DFT results

At the r²SCAN, of the electrons alone, at long wavelengths level, α-Sr3(PO4)2 in R-3m shows a birefringence δ of 0.008 and a real part of the refractive index of 1.721.